Simulation summary

Crystal	Symmetry	Method	Remark	Formation energy [eV per atom]	lab value
Mo5Sc	C2/m	HSE06	-	0.07	-
MoV3Si2Ge2	Pmm2	PET-OMAD-S (machine-learned potential)	-	-0.25	-
niobium digermanide (NbGe2)	I4/mmm	mBEEF	-	-0.32	NbGe2 (hexagonal, P6222): formation enthalpy -87.1 kJ/mol (298 K, derived from disproportionation temperature and thermodynamic data)
Cu2CsF3	Immm	PBEsol	-	-1.41	-
BaB2SiTe6	P1	optB86b-vdW	doubtful: it includes the strain energy of another functional's geometry	-0.24	-
SrZnAg	P-6m2	HSE06	doubtful: it includes the strain energy of another functional's geometry	-0.22	-
TiHf2N2	R-3m	r2SCAN	-	-1.57	-
ZnMgLi2Rb2Se4	C222	AM05	doubtful: it includes the strain energy of another functional's geometry	-1.14	-